First-principles data

4H-SiC, complex formed by carbon on the silicon site and carbon on the silicon site, 4H polytype, charge +2, C1 symmetry, local vibrational mode: the 3rd highest of 4 found about its light atoms
functional: HSE06 at r2SCAN's lattice
remark: the structure may be metastable in r2SCAN; the structure changed as it relaxed; further local modes may be missing; may lie within the host's longitudinal optical band
harmonic frequency: 1039 cm-1

TiN (100), bare, reaction [CH3O]* + Ru(EtCp)(dmpd) → dmpd* + [CH3O]Ru(EtCp) (Ru(EtCp)(dmpd) = (2,4-dimethylpentadienyl)(ethylcyclopentadienyl)ruthenium) at a full inhibitor layer of trimethoxy(propyl)silane (bound by Si(nPr)(OMe)3 → SiC5H13O2* + CH3O*; 1.7 per nm²), 1.78 nm² cell
functional: rev-vdW-DF2//r2SCAN+rVV10
remark: not checked against measurements; from a constrained structure, not a true saddle
E_TS − E(separated reactants): 4.76 eV

diamond cubic Si (space group Fd-3m), complex formed by interstitial carbon and interstitial hydrogen, in its lowest form at each charge
functional: r²SCAN
V_rel (q = -1, E_F = VBM): 6.2 Å3
relaxation volume for q = -1, E_F at the CBM: 9.0 Å3
lower bound over defect orientations of the formation energy change per unit tensile biaxial strain in the (001) plane, charge -1, Fermi level at VBM: -139 meV/%
(dE_f/dε_∥)_max over orientations, (001) biaxial strain, tension positive, q = -1, E_F = E_VBM: 128 meV/%
strain derivative of the defect formation energy for uniaxial stress along [110] (tensile strain positive), charge state -1, E_F at the VBM, minimum over defect orientations: -74 meV/%
strain coefficient of the formation energy (tension positive) for uniaxial loading along [110] with free lateral relaxation, most positive over orientations, charge -1, Fermi level at E_V: 105 meV/%

CH3C(O)CHCHCHCH adsorbed on the Rh(111) surface
functional: optB88-vdW//rev-vdW-DF2
remark: the same calculation in rev-vdW-DF2 missed its lab check
ΔE_f (vs. CH4(g), H2O(g), H2(g)): 4.84 eV

ordered Hf0.5Zr0.5O2 (space group Pc), complex formed by fluorine on the oxygen site and gallium on the hafnium site, polar orthorhombic phase, Hf and Zr in alternate (001) planes, charge 0, on the O site with 2 Hf at 2.04 to 2.13 Å and 1 Zr at 2.17 Å
functional: r²SCAN
remark: such values missed their lab check, which had only other elements; the frozen core may make Hf's shifts 10 to 20% too large
initial-state Hf 4f core-level binding energy shift relative to the pristine crystal for an atom 2.9 Å from the defect center: 0.22 eV
initial-state Hf 4f core-level binding energy shift relative to the pristine crystal for an atom 4.6 Å from the defect center: -0.22 eV

hydroxylated monoclinic ZrO2(-111), with 4.5 bridging OH per nm², C atom (in C11H24HfN3; bonded to H, 2 C and Hf; one of 5 alike) of reacted HfCp(NMe2)3 (turned into C11H24HfN3 (with H from the slab, on O)), coverage 0.75 per nm²
functional: r2SCAN+rVV10
remark: other products may be lower
bonded C–H distance: 1.08 Å
length of the shortest carbon–carbon bond: 1.41 Å
maximum C–C bond length: 1.42 Å
bonded C–Hf distance: 2.53 Å
vertical position with respect to the top non-H surface atom prior to adsorption: 5.2 Å

Cr5B3 (space group I4/mcm), r2SCAN structure
functional: GGA-PBEsol
ballistic conductance per unit area across the (001) plane: 1.01 ×10¹⁵ S/m²
ballistic conductance per unit area across the (100) plane: 0.949 ×10¹⁵ S/m²
ballistic conductance per unit area across the (110) plane: 0.937 ×10¹⁵ S/m²
ballistic conductance per unit area across the (101) plane: 0.983 ×10¹⁵ S/m²
ballistic conductance per unit area across the (111) plane: 0.972 ×10¹⁵ S/m²

S_Al in γ-TiAl(110) (Al termination, depth 2.7 Å), indices of the four-atom cell
functional: rev-vdW-DF2
remark: this method missed its lab check on pure metals
formation energy of substitutional S on the Al site relative to H2S(g) − H2(g) and Al(s): 0.20 eV
E_seg (vs. equivalent site 5.5 Å deep, negative when this site is preferred): 0.12 eV

Cl transfer from adsorbed cyclo[C(CH3)(SiCl)CHCHCHCH] to the Si-terminated PtSi(011) surface (indexed with b < a < c) to form adsorbed cyclo[C(CH3)(Si)CHCHCHCH]
functional: r2SCAN+rVV10//rev-vdW-DF2
remark: not checked against measurements; the surface itself rearranges
energy change of the surface reaction, each species adsorbed on its own: -0.35 eV

isolated neutral Hg–Bi atom pair, lowest electronic state found, relative to the separate atoms
functional: scalar-relativistic PBE0
remark: not checked against measurements; lacks spin-orbit coupling, which matters here
pair interaction energy at an interatomic distance of 1.2 Å: 179.5 eV
pair interaction energy at an interatomic distance of 1.3 Å: 117.8 eV
pair interaction energy at an interatomic distance of 1.4 Å: 76.99 eV
pair interaction energy at an interatomic distance of 1.5 Å: 50.51 eV
pair interaction energy at an interatomic distance of 1.6 Å: 33.21 eV
pair interaction energy at an interatomic distance of 1.8 Å: 14.35 eV

amorphous In-Ga-Zn oxide (In:Ga:Zn = 1:3:6), O atom (bonded to 1 Ga and 3 Zn; to 1 Ga and 2 Zn without the defect; 3.49 Å from the defect) at interstitial H (charge +1; as a hydroxyl; nearest metals Zn at 2.4 Å, Ga at 2.4 Å, Ga at 2.5 Å, Ga at 2.5 Å and Zn at 2.6 Å)
functional: r²SCAN
remark: such values missed their lab check; a learned potential made the glass; includes a lasting rearrangement of the glass; the sign means little, as η is near 1
¹⁷O QCC (C_Q): -3.48 MHz
EFG asymmetry parameter η: 0.92

reaction H2O* + O* → 2 OH* on Mo(110) precovered with 10.7 O per nm², 1.12 nm² cell
functional: optB88-vdW//rev-vdW-DF2
remark: not checked against measurements; the layer rearranges into a lower form than its reference; the layer has a lower arrangement that the search missed
energy change of the surface reaction, each species adsorbed on its own: -0.47 eV

(100)-oriented Si0.5Ge0.5 with every surface dimer passivated as Si–OH and Ge–H, on alternate sides of the dimer row, etch step (*Ge)2(*GeH)Si(OH) + HF(g) + HF(g) → (*Ge)2(*GeH)SiF + HF(g) + H2O(g) (HF replacing OH, with a second HF as the proton's relay), at the Si that starts bonded to O at 1.66, Ge at 2.39, Ge at 2.39 and Ge at 2.46 Å, whose 1.66 Å bond breaks, 1.22 nm² cell
functional: rev-vdW-DF2//r2SCAN+rVV10
remark: not checked against measurements; one random arrangement of the alloy
E(slab with both reactants co-adsorbed) − E(slab) − ΣE(isolated molecules): -1.16 eV
reaction energy from separated reactants to separated products: -0.36 eV
energy of the adsorbed products relative to the separated reactants: -1.22 eV
ΔE_des for removal of both gas-phase products: 0.86 eV

(01-12) surface of InF3, ligand transfer F* + AlCl(CH3)2 → Cl* + AlF(CH3)2, which hands Cl to a top In atom (originally bonded to 6 F), 1.17 nm² cell
functional: RPBE//r2SCAN+rVV10
remark: r2SCAN+rVV10 missed its lab check on barriers; a higher saddle may lie on the way; a lower path may exist; the barrier may be largely the molecule's release from another site; the saddle may be that of another motion
energy barrier from the adsorbed state: 1.44 eV
transition-state energy vs. reactants at infinite separation: 0.26 eV

vapor-phase Ru(NH3) splitting into one ruthenium atom and NH3
functional: ωB97M-V//ωB97X-D3(BJ)
remark: not checked against measurements; a ground state's spin is unsure; an atom's spin-orbit lowering may be too small
0 K bond dissociation energy: 0.41 eV

gaseous Ru(dmae)2, name: bis(2-dimethylaminoethoxo)ruthenium
functional: ωB97X-D3(BJ)
remark: a ground state's spin is unsure
Ru–O distance (center to ligand): 1.973 Å
Ru–N distance (center to ligand): 2.126 Å
N–Ru–N angle: 179 °
smallest N–Ru–O valence angle: 84 °
∠(N–Ru–O)_max: 96 °
O–Ru–O angle: 176 °

the aqueous cleavage of the Si-N bond of SiF3-NHSi(OH)3 (a cluster model of silicon nitride) by HF with H3O⁺, 3 further explicit waters, etchant at 1 mol/L, its parts already together, associative path
functional: B3LYP-D4/C-PCM
remark: this method missed its lab check; ωB97M-V's Si-N barriers are far below those from measured etch rates
free-energy increase ΔG at 25 °C between the two states identified by ωB97M-V as setting the barrier: 29.8 kJ/mol

reaction SiOH* → OH* + Si* on Si-terminated tetragonal MoSi2(112)
functional: harmonic transition-state theory on r2SCAN+rVV10//rev-vdW-DF2
remark: the same calculation in rev-vdW-DF2 missed its lab check on barriers
log10 k_b (s⁻¹ per site, unit coverages) at 300 °C: 0.9

gas-phase ion-pair formation e⁻ + SiMe3(dmp) → SiMe3⁻ + dmp⁺ (rearranged) + e⁻, dmp: 3-dimethylaminopropyl
functional: r2SCAN-D4//ωB97X-D3(BJ)
remark: not checked against measurements
thermochemical threshold at 0 K: 7.91 eV

(CH3)3CNH2(ad) → CH3C(CH2)(CH3)NH2(ad) + H(ad) on EtCp/Ru(0001) (EtCp precoverage 1.9 × 10¹⁴ cm⁻²), 1.59 nm² cell
functional: RPBE//rev-vdW-DF2
remark: any barrier to entering the layer is left out
transition-state level on the energy profile, with the gas-phase reactant as zero: 1.08 eV

InGaZnO4 quenched into the amorphous state at 3 K ps⁻¹, Ga atom (neighbours O at 1.81, 1.85 and 1.88 Å; nearest metal Ga at 2.55 Å; 1.89 Å from the defect) with the most spin in its sphere at an O vacancy (charge +1; the missing O was bonded to 3 Ga; nearest metals Ga at 1.9 Å, Ga at 1.9 Å, Ga at 2.2 Å, Ga at 2.9 Å and Zn at 3.4 Å)
functional: LAK on r2SCAN geometries
remark: not checked against measurements; a learned potential made the glass; the isotropic part lacks core polarization; this form is never the stable one in HSE06
⁶⁹Ga Fermi-contact hyperfine constant: 1427 MHz
smallest-magnitude ⁶⁹Ga A-tensor principal value: 1339 MHz
⁶⁹Ga hyperfine coupling A_yy (intermediate-magnitude principal value): 1343 MHz
⁶⁹Ga hyperfine principal value (largest in magnitude): 1599 MHz

HfF + NH2⁺ product channel in the gas-phase dissociation of HfF(NH2)⁺
functional: ωB97M-V//ωB97X-D3(BJ)
remark: not checked against measurements
energy of dissociation at 0 K: 8.49 eV

amorphous SiO2 film surface with an areal OH density of 4.1/nm², (cyclopentadienyl)tris(dimethylamido)hafnium adsorbed on a full inhibitor layer of 1,2,4-triazole (bound by triazole + OH* → C2H2N3* + H2O; 3.4 per nm²), less one molecule per cell,, 1.45 nm² cell, gas at 10 Pa
functional: transition-state theory on HSE06-D3(BJ)//r2SCAN+rVV10
remark: not checked against measurements; one patch of a glass that a learned potential made; the slab has a lower form; with estimated vibrations
log10(θ) at adsorption-desorption equilibrium for the intact molecule, 250 °C, reactions ignored: -6.7

amorphous HfO2 with 6.7 F per nm², reaction Hf* + 4 F* + 4 CH4(g) → Hf vacancy + Hf(CH3)4(g) + 4 HF(g) at a top Hf atom (originally bonded to 5 F and 1 O), 1.19 nm² cell
functional: r2SCAN+rVV10
remark: this method missed its lab check on which materials etch; one patch of a glass that a learned potential made; the surface is metastable, as it has a lower form
overall reaction energy per atom removed: 14.17 eV